Computed values

Ga3AlNSb3 (R3m) (on the lattice of Ga3AlNAs3) was studied in r2SCAN, where its reflectance (589 nm) equals 28.68 %, its 589 nm refractive index equals 3.247, its extinction coefficient at 589 nm equals 0.415, its 193 nm refractive index equals 1.315 and its extinction coefficient at 193 nm equals 2.782.
Within LDA, ZrIrCuAl (P-43m) is found to have a reflectance (589 nm) of 42.55 %, a 589 nm refractive index of 3.491, an extinction coefficient at 589 nm of 2.034, a 193 nm refractive index of 1.697 and an extinction coefficient at 193 nm of 2.533.
Within OFR2, Ir2CoNiAl4 (P4/mmm) is found to have a reflectance (589 nm) of 45.82 %, a 589 nm refractive index of 2.718, an extinction coefficient at 589 nm of 2.498, a 193 nm refractive index of 2.429 and an extinction coefficient at 193 nm of 1.922.
Within rev-vdW-DF2, AsP3 (R3m) (-2.25% biaxial strain in the (0001) plane) (remark: doubtful: it relaxed to a cell whose proportions differ from the given one's by over 8%) is found to have a reflectance (589 nm) of 36.41 %, a 589 nm refractive index of 3.904, an extinction coefficient at 589 nm of 0.714, a 193 nm refractive index of 1.527 and an extinction coefficient at 193 nm of 2.500.
PdO2F5 (P1) (under 1 GPa pressure) was studied in r2SCAN+D3(BJ), where its reflectance (589 nm) equals 13.36 %, its 193 nm refractive index equals 0.394 and its extinction coefficient at 193 nm equals 1.703.
CdHg3MgSe5 (Imm2) (at 3 GPa) was studied in PBEsol, where its reflectance (589 nm) equals 31.37 %, its 589 nm refractive index equals 3.319, its 193 nm refractive index equals 2.188 and its extinction coefficient at 193 nm equals 1.701.
Within r2SCAN, Ir8Ni (I4/mmm) ((110)-plane biaxial strain: +2%, cell clamped out of plane) is found to have a reflectance (589 nm) of 76.04 %, a 589 nm refractive index of 2.830, an extinction coefficient at 589 nm of 5.708, a 193 nm refractive index of 0.884 and an extinction coefficient at 193 nm of 1.895.
Within PBEsol, In3Al3PSb5 (Pmm2) is found to have a reflectance (589 nm) of 72.47 %, a 589 nm refractive index of 3.296 and an extinction coefficient at 193 nm of 2.336.
InBiSb2S3Te3 (Pm) was studied in r2SCAN+D3(BJ), where its reflectance (589 nm) equals 53.84 %, its 589 nm refractive index equals 5.049, its extinction coefficient at 589 nm equals 2.676, its 193 nm refractive index equals 1.180 and its extinction coefficient at 193 nm equals 1.499.
Ta7Ni (I4/mmm) was studied in WC, where its reflectance (589 nm) equals 64.63 %, its 589 nm refractive index equals 2.834, its extinction coefficient at 589 nm equals 4.165, its 193 nm refractive index equals 1.322 and its extinction coefficient at 193 nm equals 2.939.
Within HSE06+BSE, AlSn2TaO6 (Fm-3m) (on the lattice of ScSn2TaO6) is found to have a reflectance (589 nm) of 23.17 % and a 589 nm refractive index of 2.856.
Hf3Mn2Ag (P4/mmm) (under 10 GPa pressure) was studied in PBEsol, where its reflectance (589 nm) equals 54.28 %, its 589 nm refractive index equals 3.799, its extinction coefficient at 589 nm equals 3.195, its 193 nm refractive index equals 1.588 and its extinction coefficient at 193 nm equals 2.564.
Within LDA, LaCuCoP2 (I-4m2) is found to have a reflectance (589 nm) of 43.68 %, a 589 nm refractive index of 2.820, an extinction coefficient at 589 nm of 2.331, a 193 nm refractive index of 1.961 and an extinction coefficient at 193 nm of 2.137.
Hf3NbC2Si2 (P-6m2) was studied in PBEsol, where its reflectance (589 nm) equals 47.63 %, its 589 nm refractive index equals 3.242, its 193 nm refractive index equals 1.958 and its extinction coefficient at 193 nm equals 2.273.
Mn2FePtPd2 (P4mm) (+3% uniaxial deformation along [110], cell otherwise fixed) was studied in r2SCAN (remark: not the ground state), where its reflectance (589 nm) equals 52.31 %, its 589 nm refractive index equals 2.355, its extinction coefficient at 589 nm equals 2.915, its 193 nm refractive index equals 1.047 and its extinction coefficient at 193 nm equals 1.745.
Ti3NbAl2N2 (P3m1) was studied in PBEsol, where its reflectance (589 nm) equals 49.12 %, its 589 nm refractive index equals 4.019, its extinction coefficient at 589 nm equals 2.531, its 193 nm refractive index equals 1.648 and its extinction coefficient at 193 nm equals 2.637.
Within MVS, SnMoSe4 (Cm) (at 8 GPa) is found to have a reflectance (589 nm) of 49.47 %, a 589 nm refractive index of 3.354, an extinction coefficient at 589 nm of 2.755, a 193 nm refractive index of 2.106 and an extinction coefficient at 193 nm of 2.168.
InAl3AsSb3 (Amm2) was studied in Hartree-Fock, where its reflectance (589 nm) equals 15.37 %, its 589 nm refractive index equals 2.290, its extinction coefficient at 589 nm equals 0.000, its 193 nm refractive index equals 2.981 and its extinction coefficient at 193 nm equals 0.015.
Within mBEEF, YPtPO (P4/nmm) is found to have a reflectance (589 nm) of 13.04 %, a 589 nm refractive index of 2.125, an extinction coefficient at 589 nm of 0.096, a 193 nm refractive index of 2.177 and an extinction coefficient at 193 nm of 1.217.
Within WC, Cd3HgS3Se (P4/mmm) is found to have a reflectance (589 nm) of 34.12 %, a 589 nm refractive index of 3.727, a 193 nm refractive index of 1.208 and an extinction coefficient at 193 nm of 1.739.
V4Mo3Fe (P4/mmm) was studied in r2SCAN (remark: doubtful), where its reflectance (589 nm) equals 59.38 %, its 589 nm refractive index equals 3.628, its extinction coefficient at 589 nm equals 3.783, its 193 nm refractive index equals 0.843 and its extinction coefficient at 193 nm equals 2.763.
trirutile-type MgBi2O6 was studied in PBEsol, where its reflectance (589 nm) equals 22.03 %, its 589 nm refractive index equals 2.627, its extinction coefficient at 589 nm equals 0.567, its 193 nm refractive index equals 2.234 and its extinction coefficient at 193 nm equals 0.730.
In3PAsSb (Pm) was studied in r2SCAN, where its reflectance (589 nm) equals 38.79 %, its 589 nm refractive index equals 4.002, its 193 nm refractive index equals 1.048 and its extinction coefficient at 193 nm equals 2.329.
LaAlSiO5 (C2/c) was studied in HSE06+BSE, where its reflectance (589 nm) equals 9.495 % and its 589 nm refractive index equals 1.891.